DFT results

clean Co(0001) surface, surface Co atom (bonded to 9 Co, and to Br of the adsorbate; level with the adsorbate-free surface's top heavy atom; one of 6 alike) beside intact adsorbed HfBr4, coverage 1.19 per nm² by r2SCAN+rVV10 => minimum Co–Co bond length 2.41 angstrom, length of the longest cobalt–cobalt bond 2.50 angstrom, bond length between surface Co and adsorbate Br 2.68 angstrom